Simulation summary

isolated As⁰–Bi⁰ atom pair, lowest state found, V(r)/(Z_1Z_2e²/4πε_0r)
functional: scalar-relativistic r2SCAN
remark: not checked against measurements
V(r)/[Z₁Z₂e²/(4πε₀r)] at a separation of 0.35 Å: 0.0837
V(r)/[Z₁Z₂e²/(4πε₀r)] at a separation of 0.4 Å: 0.0661
V(r)/[Z₁Z₂e²/(4πε₀r)] at a separation of 0.45 Å: 0.0526
V(r)/[Z₁Z₂e²/(4πε₀r)] at a separation of 0.5 Å: 0.0417
V(r)/[Z₁Z₂e²/(4πε₀r)] at a separation of 0.6 Å: 0.0268
V(r)/[Z₁Z₂e²/(4πε₀r)] at a separation of 0.7 Å: 0.0182

gaseous c-C5HF7, name: 1,3,3,4,4,5,5-heptafluorocyclopentene
functional: binary-encounter-Bethe (BEB) theory on Hartree-Fock orbitals with an ωB97M-V threshold
remark: not checked against measurements
total electron-impact ionization cross section at 12 eV: 0.0283 Å²
total electron-impact ionization cross section at 15 eV: 0.292 Å²
total electron-impact ionization cross section at 20 eV: 1.17 Å²
total electron-impact ionization cross section at 30 eV: 4.84 Å²
total electron-impact ionization cross section at 50 eV: 9.69 Å²
total electron-impact ionization cross section at 70 eV: 11.9 Å²

CN(a) → C(a) + N(a) step on a Mo5Si3(110) slab with Si termination
functional: harmonic transition-state theory on r2SCAN+rVV10//rev-vdW-DF2
remark: the same calculation in rev-vdW-DF2 missed its lab check on barriers
log10 of the rate constant of the forward reaction in s⁻¹ at 200 °C: -9.3
log10 of the rate constant of the forward reaction in s⁻¹ at 300 °C: -5.5
log10 of the rate constant of the forward reaction in s⁻¹ at 400 °C: -2.8
log₁₀(k_−1/s⁻¹), reverse step, per site with θ = 1 for each reacting adsorbate, T = 300 °C: -4.8

gas-phase reaction SiCl(CH3)3 + Si(NH2)3 → Si(CH3)3 + SiCl(NH2)3, second reactant: a molecular model of a K centre, which is a threefold Si with an unpaired electron; surface modeled: silicon nitride
functional: ωB97X-D3(BJ)
bond length r(Si–Cl) (reactant 1, reacting bond): 2.08 Å
MBO(Si–Cl) for the reacting bond in the first reactant: 1.09
Hirshfeld atomic charge on silicon in reactant 1: 0.39 e

H/Si(001)-(2×1) (fully covered apart from the reacting sites), band of the antisymmetric Ge-H stretch of GeH3 bonded to Ge (mixed with the antisymmetric Ge-H stretch of GeH3 bonded to Si; 2 modes per cell) at the reacting site after the step Ge2H6(g) → GeH3* + GeH3* (at neighbouring atoms of two dimers in one row (bare Si and bare Ge)), A_cell = 2.4 nm²
functional: rev-vdW-DF2
remark: not checked against measurements; the product may have lower forms
per-cell infrared absorption intensity for light polarized normal to the surface: 25 km/mol

bare copper(111), reaction tBuCOOH → C5H9O2* + H* (by C-H scission; tBuCOOH = pivalic acid), slab cell with a surface area of 0.88 nm²
functional: rev-vdW-DF2//r2SCAN+rVV10
remark: r2SCAN+rVV10 missed its lab check on barriers
energy barrier with respect to the adsorbed state: 1.68 eV
apparent barrier (transition state vs. separated reactants): 1.09 eV

H (interstitial) at the TiSi2(001)∥TiN(111) coincidence interface (Strukturbericht C54 TiSi2, Ti-terminated TiN), interfacial area of 1.38 nm² per solute, 7:19 surface-cell matching, rotated 4.2°, strains of -3.1% and -3.6% applied to TiN, a the shortest and c the longest lattice axis
functional: GGA-PBEsol
remark: the same calculation in r2SCAN missed its lab check; an idealized interface, with no sites tried inside the TiN; the host has moments that may be an artifact; the interface was relaxed in a higher electronic state; the conductor would break within itself first
solute-induced change in the work of separation per solute atom in the Rice-Wang model, solute on the TiSi2 side after fracture (negative = embrittling): 0.31 eV

random bcc W0.5Mo0.5 at a shear displacement of b/2 on the (110) plane (b = 1/2[1-11]), segregation-free
functional: RPBE on r2SCAN geometries
remark: not checked against measurements
generalised stacking-fault energy (GSFE): 1548 mJ/m²

reaction GeH2(AsH3)⁺(g) → GeH(AsH3)⁺(g) + H(g)
functional: ωB97M-V//ωB97X-D3(BJ)
remark: not checked against measurements
E_diss at 0 K: 1.95 eV

SiH3SiH2* on the Ni-terminated δ-Ni2Si(100) surface (axes b < a < c)
functional: rev-vdW-DF2
remark: a bond is so stretched that an adsorbate may be little more than its pieces
q_ads (Bader): 0.40 e
ΔΦ (after minus before adsorption) at one adsorbate per 1.05 nm²: -0.06 eV
highest harmonic wavenumber of the adsorbate: 2125 1/cm

SiOCH, modeled as methylated amorphous SiO2 with 2.8 Si-CH3 and 1.4 OH per nm², bis(cyclopentadienyl)ruthenium adsorbed on a full inhibitor layer of butylphosphonic acid (bound by BuPO3H2 + OH* → PC4H10O3* + H2O; 0.7 per nm²), slab cell with a surface area of 1.45 nm²
functional: ωB97M-V//r2SCAN+rVV10
remark: not checked against measurements; one patch of a glass that a learned potential made; the slab may have a lower form
non-dissociative adsorption energy (negative if bound): -0.82 eV

Ta (Im-3m), jump of one solute Ag atom into a neighboring Ta vacancy, 2.86 Å jump with fractional vector 0.5, 0.5, 0.5
functional: r2SCAN meta-GGA
remark: not checked against measurements
migration energy E_m: 0.97 eV

amorphous Ga2O3, O vacancy (charge +1; the missing O was bonded to 2 Ga; nearest metals Ga at 1.7 Å, Ga at 1.9 Å, Ga at 3.0 Å, Ga at 3.5 Å and Ga at 3.6 Å)
functional: HSE06 hybrid DFT
remark: not checked against measurements; a learned potential made the glass
energy relative to the average of the two neighboring charge states (positive if this form is never stable): 1.58 eV

tungsten solute at the Σ9 (114)[1-10] coincidence-site-lattice symmetric tilt boundary in bcc molybdenum, solute replacing Mo at 2.1 Å from the GB plane, coverage of 1 atom per 0.84 nm²
functional: r2SCAN meta-GGA
remark: this method missed its lab check
segregation energy ΔE_seg from a bulk Mo substitutional site (negative if bound): 0.05 eV

reaction RhH(PF3)4(g) + AlCl3(g) + H2(g) → RhAl(s) + 4 PF3(g) + 3 HCl(g)
functional: CCSD(T) with measured sublimation enthalpies and rev-vdW-DF2's formation energy of the solid
reaction enthalpy at 298 K: 2.89 eV

an isolated pair of neutral In and Ir atoms, lowest electronic state found
functional: scalar-relativistic r2SCAN
ε_HOMO(R = 0.4 Å): -4.82 eV
ε_HOMO(R = 0.45 Å): -5.49 eV
ε_HOMO(R = 0.5 Å): -4.13 eV
ε_HOMO(R = 0.6 Å): -6.31 eV
ε_HOMO(R = 0.7 Å): -6.06 eV
ε_HOMO(R = 0.8 Å): -6.18 eV

bare CuO(111), reaction Cu* + WF6(g) → [1 W in Cu's place, with 4 F adsorbed]* + CuF2(g) at a top Cu atom (originally bonded to 3 O), 1.39 nm² cell
functional: rev-vdW-DF2//r2SCAN+rVV10
remark: not checked against measurements; its electronic state is in doubt; r2SCAN+rVV10 distorts this crystal's cell
energy change of the conversion reaction: 1.43 eV

an adlayer of NH2 on Si-terminated HfSi(210) (axes b < c < a), 1.07 nm² cell
functional: r2SCAN+rVV10//rev-vdW-DF2
remark: not checked against measurements; lies above a mixture of thinner and denser layers in rev-vdW-DF2
E_f per adsorbate at 14.0 nm⁻² (average, referenced to NH3(g) and H2(g)): -0.18 eV

first transition state in the aqueous cleavage of the Si-N bond of Si(OSiH3)2(NH2)-NHSiH3 (a cluster model of silicon oxynitride) by HF2⁻, 3 further explicit waters, etchant at 1 mol/L, associative path; at this point: Si-F forms
functional: B3LYP-D4/C-PCM
distance between the central Si and the leaving N: 1.688 Å
magnitude of the unstable-mode frequency: 57 1/cm
Si-F distance (forming bond): 2.600 Å
angle between the forming bond and the leaving-group bond: 75 deg

an N dangling bond (backed by two Ga and one Al) near the interface of Si3N4 on the polar faces of Al0.25Ga0.75N, 1.1 Å into the Al0.25Ga0.75N from interface 2, the N face, (000-1), of Al0.25Ga0.75N against Si3N4
functional: HSE06 hybrid DFT
remark: one site in one model
total spin magnetisation in charge state 0: 1 μ_B
d_min of the N atom (bond to Al, q = 0): 1.895 Å
IAO partial charge on N (charge state 0): -0.64 e
Hirshfeld spin on the main spin-bearing atom, N, q = 0: 0.74 μ_B

a-InGaZnO4 model prepared by cooling at 3 K/ps, In atom (neighbours O at 2.16, 2.19, 2.20, 2.21 and 2.24 Å; H at 1.89 Å; nearest metal Ga at 3.09 Å; 1.89 Å from the defect) at interstitial H (charge -1; as H on metal; nearest metals In at 1.9 Å, In at 2.0 Å, Ga at 2.7 Å, Ga at 2.8 Å and Zn at 3.0 Å)
functional: HSE06 on r2SCAN geometries
remark: such values missed their lab check, which had only other elements; a learned potential made the glass; usually not the lowest form at this charge
quadrupole coupling constant C_Q of ¹¹⁵In: -204 MHz
η (EFG): 0.56

polar orthorhombic (Pca21) ZrO2 with Al on 6.25% of the cation sites and compensating vacancies on 1.56% of the O sites, (001)-oriented film at +1% epitaxial strain, biaxial, one Zr30Al2O63 special quasirandom structure, uniform switching through the Pbcm phase, oxygen ions passing through the cation planes
functional: r2SCAN+rVV10
remark: this method missed its lab check; real films switch at far lower fields
homogeneous-switching coercive field from the path's steepest slope, forward: 16.6 MV/cm
ideal coercive field from the steepest point of the switching energy profile, backward: 13.0 MV/cm

gaseous Mo(CO)(PF3)⁻, doublet, anion of: carbonyl(trifluorophosphine)molybdenum
functional: B2GP-PLYP-D3(BJ)//ωB97X-D3(BJ)
electronic spin-state splitting E_quartet − E_doublet: 0.35 eV

amorphous TiO2 film surface with an areal OH density of 4.1/nm², reaction O-H* + HfCl4 → O-HfCl3* + HCl at a full inhibitor layer of pyridine (bound by pyridine + H* → C5H6N*; 1.4 per nm²), slab cell with a surface area of 1.46 nm²
functional: r2SCAN+rVV10
remark: not checked against measurements; includes a rearrangement of the surface; one patch of a glass that a learned potential made; the reference layer relaxed to a lower form
E(separated products) − E(separated reactants): -0.50 eV

the gas-phase ion-pair formation e⁻ + SnCl2(OH) → SnCl(OH)⁺ + Cl⁻ + e⁻
functional: B2GP-PLYP-D3(BJ)//ωB97X-D3(BJ)
remark: not checked against measurements
thermodynamic threshold (T = 0 K): 7.96 eV

C_Se point defect in 1L Janus WSSe (2H), free-standing
functional: rev-vdW-DF2
favoured charge state q for E_F in the middle of the gap: 0.00 e

a shorted capacitor of polar (Pca21) Hf0.5Zr0.5O2 (001) between Ti-ended TiN(111) electrodes, 8 cation planes thick, ordered alloy, rock-salt TiN strained to fit the film, abrupt single-domain model, polarization counted from cubic fluorite, with 1 O added for each outermost cation at its top interface, polarized away from the top interface
functional: PBEsol on r2SCAN+rVV10 geometries
remark: not checked against measurements; the film became distorted at an interface; the reference film became distorted at an interface
change in electron barrier height at the top interface relative to the stoichiometric interface: 0.56 eV

amorphous phase of In-Ga-Zn-O with 2:1:1 cation stoichiometry, O atom (neighbours Ga at 1.88 Å (which has 4 O), Ga at 2.02 Å (5 O), In at 2.15 Å (6 O), In at 2.40 Å (6 O); 2.6 Å from the defect) at an O vacancy (charge +2; the missing O was bonded to 2 Ga and 1 Zn; nearest metals Zn at 2.0 Å, Ga at 2.2 Å, Ga at 2.3 Å, Ga at 2.5 Å and Ga at 3.3 Å)
functional: r2SCAN with a full core hole
remark: such values missed their lab check; a learned potential made the glass
O K-edge XAS onset shift vs. the same atom in the defect-free structure: -0.27 eV
E_centroid(with defect) − E_centroid(without defect) for the same atom's O K-edge absorption: -0.37 eV

noncentrosymmetric orthorhombic Pca2₁ polymorph of HfO2, (011) thin film, +3% epitaxial strain, lowest unconstrained path found for ferroelectric switching of 32 f.u.
functional: r2SCAN meta-GGA
remark: not checked against measurements
energy barrier to polarisation reversal, ΔE_b: 26.0 meV per formula unit

CSi (F-43m, cubic), interstitial Cu at the (111) extrinsic stacking fault, defect charge of +1
functional: PBEsol on r2SCAN geometries
remark: not checked against measurements
ΔE_seg (most stable site in or adjacent to the polar fault vs. the side where the guest is lower in energy, < 0 if bound): 0.149 eV

the 180° domain wall on (100) in polar orthorhombic (Pca21) Hf0.5Zr0.5O2, with the tetragonal pattern reversed and the polar layers in register, cations ordered in planes that alternate along c, at -3% biaxial strain across the polar axis
functional: r2SCAN+rVV10
remark: not checked against measurements
theoretical band-gap energy (of a single domain, on the supercell's k-mesh): 4.48 eV
theoretical band-gap energy (with the walls, on the supercell's k-mesh): 4.34 eV
ΔE_v (relative to single domain): 0.07 eV
ΔE_c relative to a single domain: -0.06 eV

cubic AsB (F-43m, cubic), point defect Ga_B, neutral charge state
functional: PBEsol (partly with r2SCAN force constants) + T-matrix and Boltzmann transport
remark: the same calculation in r2SCAN missed its lab check
defect concentration giving Δκ_L/κ_L,0 = −10% at 300 K: 7e+17 cm^-3
defect concentration giving Δκ_L/κ_L,0 = −50% at 300 K: 8e+18 cm^-3